| Compound | Space group | Functional | r2SCAN band gap without spin-orbit coupling [eV] | expt. |
|---|---|---|---|---|
| NbSbO4 | #52 | r2SCAN | 2.82 | NbSbO4 (Pna21): band gap 3.1 eV (powder) |
| Al3Tl2RbF12 | #166 | r2SCAN | 6.14 | - |
| C22H28N2O2S2 | #5 | r2SCAN | 3.18 | - |
| Ta2CaLi2O7 | #63 | r2SCAN | 3.13 | - |